| Crystal | Case | Functional | Remark | Result |
|---|---|---|---|---|
| non-crystalline SiO2 carrying 4.1 OH per nm² of surface | O atom (in a molecule with no bond to the surface; bonded to C; one of 2 alike) of intact adsorbed CoCp(CO)2, areal coverage of 0.69 per square nanometer | r2SCAN ΔSCF on r2SCAN+rVV10 geometries | its lab check passed, but had no case like this; one small patch, and a learned potential made the glass; the surface is metastable, as it has a lower form | O 1s BE (vs. E_vac of the adsorbate-free surface, one-point calibration to experiment) 538.74 eV; oxygen 1s core-electron binding energy shift (ΔCEBE) from the same level in the substrate 0.54 eV; O 1s core-level shift excluding final-state screening, relative to the same line of the substrate 1.09 eV; screening component of the substrate-referenced oxygen 1s binding-energy shift -0.55 eV |
| fourth intermediate in the aqueous cleavage of the Si-N bond of Si(CH3)(NH2)2-NHSiH3 (a cluster model of SiCN) by H3PO4 | 3 further explicit waters, etchant at 1 mol/L, associative path; at this point: adduct | B3LYP-D4/C-PCM | - | Si–N(leaving group) distance 2.027 angstrom; d(Si–O) of the new bond 1.678 angstrom; angle between the newly formed bond and the leaving-group bond 85 ° |
| Cl atom transfer from adsorbed SiHCl2 to the Si-terminated Mo3Si(110) surface, leaving SiHCl* | - | RPBE//rev-vdW-DF2 | - | activation barrier relative to the adsorbed reactant 0.21 eV |
| freestanding (111)-oriented HfO2 thin film 2 cation layers thick, cut from the ferroelectric orthorhombic Pca2_1 phase | polar axis [001], clean surfaces, cell relaxed in plane, unrelaxed areas, surfaces named by the polarization before relaxation | one-shot HSE06 on r2SCAN+rVV10 orbitals and geometries | not checked against measurements; the film left that phase as it relaxed, and what it became depends on the search; the k-mesh can miss a band edge | ionization energy I at the face with positive polarization charge 8.28 eV; ionisation energy I of the surface with negative bound charge 8.28 eV; electron affinity χ of the positively poled surface 2.13 eV; E_vac − E_CBM at the negative polar face 2.13 eV; theoretical energy gap (counting any surface states) 6.2 eV |
| reaction Mo((CH3)3CN)2(N(CH3)2)2(g) + 8/3 O3(g) → Mo(s) + 2 CH3C(CH2)CH3(g) + 4 CO2(g) + 7 H2(g) + 2 N2(g) | - | optB88-vdW//rev-vdW-DF2 | this method missed its lab check, putting depositions too far uphill | electronic reaction energy ΔEr -15.72 eV; thermodynamic driving force as ΔG of reaction at 200 °C, each gas at 1 bar -24.40 eV; thermodynamic driving force as ΔG of reaction at 300 °C, each gas at 1 bar -25.89 eV; thermodynamic driving force as ΔG of reaction at 400 °C, each gas at 1 bar -27.40 eV |
| gas-phase dissociation BH3(PMe3) → BH3 + PMe3 | - | CCSD(T)//ωB97X-D3(BJ) | not checked against measurements | 0 K bond dissociation energy 1.61 eV |
| gas-phase formation of Al(CH3)2Cl and H2 from AlH(CH3)2 and HCl by protonolysis | - | ωB97X-D3(BJ) | - | ΔS of reaction at 1 bar and 298 K -24.2 J/(mol K); ΔZPE_rxn -3.4 kJ mol⁻¹ |
| β-Si3N4(0001) with 6.0 OH and 6.0 NH per nm², carrying the product of O-H* + MoCl5 → O-MoCl4* + HCl | reaction MoCl4* + H2 → MoHCl3* + HCl, supercell area of 1.50 nm² | r2SCAN+rVV10 | the precursor's own reaction is doubtful; the slab has a lower form | atoms-in-molecules (AIM) charge of the reacting Mo atom at the transition state 2.13 e; atoms-in-molecules (AIM) charge of the reacting Cl atom at the transition state -0.41 e |